| formula | symmetry | system | functional | result |
|---|---|---|---|---|
| CoInIrZr | F-43m | (111) face, Co termination above In and, on the other side, Zr termination above Ir | r2SCAN meta-GGA | γ_avg 2.07 J m⁻²; mean direction-averaged surface stress (tensile positive) 2.1 N/m |
| La3Ni3Si7 | Amm2 | (001) face, Ni termination above 2 Si and, on the other side, La termination above Si and Si | r2SCAN meta-GGA | γ_avg 1.50 J m⁻²; mean direction-averaged surface stress (tensile positive) 0.8 N/m |
| Co2Sc3Si3 | Cmcm | (001) face, Sc termination above Co and, on the other side, ScSi termination above Sc | r2SCAN meta-GGA | γ_avg 1.63 J m⁻²; mean direction-averaged surface stress (tensile positive) 1.4 N/m |
| Ir4La5Sn10 | P4/mbm | (100) face, a half-occupied layer of Sn termination above La and, on the other side, a half-occupied layer of Sn termination above Sn and La | r2SCAN meta-GGA | γ_avg 1.09 J m⁻²; mean direction-averaged surface stress (tensile positive) 1.6 N/m |
| Ca2InIr2Sn3 | Cm | (001) face, Sn termination above CaIr and, on the other side, In termination above CaIr | r2SCAN meta-GGA | γ_avg 1.03 J m⁻²; mean direction-averaged surface stress (tensile positive) 0.8 N/m |
| ScAg2Al | Fm-3m | (111) surface, ending in Sc over Ag and, on the other side, ending in Ag over Al | r2SCAN meta-GGA | γ_avg 1.37 J m⁻²; mean direction-averaged surface stress (tensile positive) 2.1 N/m |
| CsCl-type GdCd | Pm-3m | (100) surface, ending in Gd over Cd and, on the other side, ending in Cd over Gd | r2SCAN meta-GGA | γ_avg 1.13 J m⁻²; mean direction-averaged surface stress (tensile positive) 1.1 N/m |
| Nb2VSe4 | C2/m | (40-1) surface, ending in Se over Se, V and Nb and, on the other side, ending in Se over Nb, Se and Nb | r2SCAN meta-GGA | γ_avg 0.88 J m⁻²; mean direction-averaged surface stress (tensile positive) 0.7 N/m |
| CdCu2In2Se5 | Cm | (001) face, a half-occupied layer of Se termination above Cu and, on the other side, a half-occupied layer of Se termination above CuSe | r2SCAN+rVV10 | γ_avg 0.72 J m⁻²; mean direction-averaged surface stress (tensile positive) 0.0 N/m |
| Ag2CuS4Sb | I-42m | (110) face, Ag2S2 termination above CuSbS2 and, on the other side, CuSbS2 termination above Ag2S2 | r2SCAN meta-GGA | γ_avg 0.33 J m⁻²; mean direction-averaged surface stress (tensile positive) 0.9 N/m |
| monoclinic InO4V | C2/m | (001) face, O termination above V and, on the other side, 2 O termination above In | r2SCAN meta-GGA | γ_avg 0.65 J m⁻²; E_SS − E_V (filled surface states) 0.55 eV; mean direction-averaged surface stress (tensile positive) 1.7 N/m |
| CSi7 | P-43m | (210) face, Si termination above 2 Si and, on the other side, Si termination above SiC | r2SCAN meta-GGA | γ_avg 1.33 J m⁻²; mean direction-averaged surface stress (tensile positive) 2.7 N/m |